Relaxed structures from a DFT study of the gas-phase abstraction Cu(Me-amd) + O → Cu(CH3NC(CH3)NCH2) + OH; Me-amd: N,N'-dimethylacetamidinate

They can include metastable forms and fragments. Learned potentials proposed many of the starting structures.

The products' complex (4 C, 1 Cu, 9 H, 2 N and 1 O atoms, triplet), relaxed in ωB97X-D3(BJ):
17
pbc="F F F"
Cu 0.562 1.698 0.88
C -0.655 -1.126 1.855
H -0.585 -0.745 2.883
H -0.069 -2.062 1.805
H -1.716 -1.374 1.665
N -0.159 -0.121 0.948
C -0.101 -0.249 -0.376
C -0.511 -1.44 -1.186
H -1.293 -1.155 -1.908
H -0.895 -2.249 -0.552
H 0.346 -1.819 -1.765
N 0.395 0.878 -0.912
C 0.609 1.132 -2.214
H 1.017 2.103 -2.492
H 0.376 0.388 -2.981
H 1.774 3.082 2.383
O 0.905 3.058 1.969

The reactants' complex (4 C, 1 Cu, 9 H, 2 N and 1 O atoms, triplet), relaxed in ωB97X-D3(BJ):
17
pbc="F F F"
Cu 1.559 0.195 1.627
C -0.988 -1.787 1.352
H -0.766 -2.168 2.359
H -0.83 -2.618 0.641
H -2.059 -1.518 1.334
N -0.138 -0.65 1.086
C -0.156 0.066 -0.029
C -1.112 -0.119 -1.173
H -1.575 0.843 -1.437
H -1.902 -0.843 -0.937
H -0.564 -0.473 -2.06
N 0.812 0.974 -0.021
C 1.141 1.8 -1.158
H 1.932 2.508 -0.873
H 1.511 1.216 -2.021
H 0.275 2.396 -1.5
O 2.86 0.179 2.811
